{"formula": "Ba4O12SnW2", "sg": "R-3m, no. 166", "xc": "DFT-PBEsol", "magnetic moment [μB/atom]": 0.00}
{"formula": "As2Ga2K2O7", "sg": "P-3m1, no. 164", "xc": "r2SCAN+rVV10", "magnetic moment [μB/atom]": 0.00}
{"formula": "F3Ge", "sg": "R-3, no. 148", "xc": "r2SCAN+rVV10", "magnetic moment [μB/atom]": 0.00}
{"formula": "BaBiHK2", "sg": "P4/mmm, no. 123", "xc": "DFT-r2SCAN", "magnetic moment [μB/atom]": 0.00}
{"formula": "ScGe2", "sg": "Cmcm", "xc": "DFT-PBEsol", "magnetic moment [μB/atom]": 0.00}
{"formula": "CaO2Pt", "sg": "P4/mmm, no. 123", "xc": "DFT-r2SCAN", "magnetic moment [μB/atom]": 0.00}
{"formula": "As5Nd4Te3", "sg": "Pm, no. 6", "xc": "r2SCAN+rVV10", "remark": "4f moments left out", "magnetic moment [μB/atom]": 0.00}
{"formula": "La2CdSe4", "sg": "I-42d", "xc": "r2SCAN+rVV10", "magnetic moment [μB/atom]": 0.00}
{"formula": "BrCd3ClI4", "sg": "Pmmn, no. 59", "xc": "r2SCAN+rVV10", "magnetic moment [μB/atom]": 0.00}
{"formula": "La4O6Te3Y2", "sg": "I4/mmm, no. 139", "xc": "DFT-r2SCAN", "magnetic moment [μB/atom]": 0.00}
{"formula": "Y2PaC2H3", "sg": "R-3m", "xc": "DFT-r2SCAN", "magnetic moment [μB/atom]": 0.00}
{"formula": "KAu3Te2", "sg": "C2/m", "xc": "DFT-r2SCAN", "magnetic moment [μB/atom]": 0.00}
{"formula": "Hf2Ta5Ga", "sg": "P4/mmm", "xc": "DFT-r2SCAN", "magnetic moment [μB/atom]": 0.00}
{"formula": "HfOs2Ta", "sg": "Fm-3m, no. 225", "xc": "DFT-r2SCAN", "magnetic moment [μB/atom]": 0.00}
{"formula": "BaAg2GeS4", "sg": "I222", "xc": "r2SCAN+rVV10", "magnetic moment [μB/atom]": 0.00}
{"formula": "AuCsO", "sg": "Cmcm, no. 63", "xc": "r2SCAN+rVV10", "magnetic moment [μB/atom]": 0.00}
{"formula": "CoAs2O6", "sg": "P-31m", "xc": "DFT-r2SCAN", "magnetic moment [μB/atom]": 0.00}
{"formula": "CdO4U", "sg": "R-3m, no. 166", "xc": "r2SCAN+U", "magnetic moment [μB/atom]": 0.00}
{"formula": "Ni2BeP2", "sg": "P-4m2", "xc": "DFT-r2SCAN", "magnetic moment [μB/atom]": 0.00}
{"formula": "CoHf5LuTe2", "sg": "Amm2, no. 38", "xc": "r2SCAN+rVV10", "magnetic moment [μB/atom]": 0.00}
{"formula": "orthorhombic CdO3Ti", "sg": "Pnma, no. 62", "xc": "DFT-r2SCAN", "magnetic moment [μB/atom]": 0.00}
{"formula": "vacancy-ordered double perovskite Rb2TeCl6", "sg": "Fm-3m", "xc": "rev-vdW-DF2", "magnetic moment [μB/atom]": 0.00}
{"formula": "YCuH2", "sg": "P-6m2", "xc": "DFT-r2SCAN", "magnetic moment [μB/atom]": 0.00}
{"formula": "B4N3Ti5", "sg": "P-3m1, no. 164", "xc": "DFT-PBE", "magnetic moment [μB/atom]": 0.00}
{"formula": "half-Heusler MgPtSn", "xc": "DFT (LDA)", "magnetic moment [μB/atom]": 0.00}
{"formula": "IRuTh", "sg": "P-3m1, no. 164", "xc": "DFT-r2SCAN", "remark": "the magnetic order is undecided", "magnetic moment [μB/atom]": 0.04}
{"formula": "Li4MgSi2", "sg": "R3m, no. 160", "xc": "DFT-r2SCAN", "magnetic moment [μB/atom]": 0.00}
{"formula": "CuTe2Y", "sg": "P21/m, no. 11", "xc": "r2SCAN+rVV10", "magnetic moment [μB/atom]": 0.00}
{"formula": "Al2Cu3La", "sg": "Cmmm, no. 65", "xc": "DFT-r2SCAN", "magnetic moment [μB/atom]": 0.00}
{"formula": "Ca2MgGaN3", "sg": "Cm", "xc": "DFT-r2SCAN", "magnetic moment [μB/atom]": 0.00}
{"formula": "Cl2CsISn", "sg": "Pmc21, no. 26", "xc": "r2SCAN+rVV10", "magnetic moment [μB/atom]": 0.00}
{"formula": "LiPt2Yb2", "sg": "Immm, no. 71", "xc": "DFT-r2SCAN", "remark": "the magnetic order is undecided", "magnetic moment [μB/atom]": 0.08}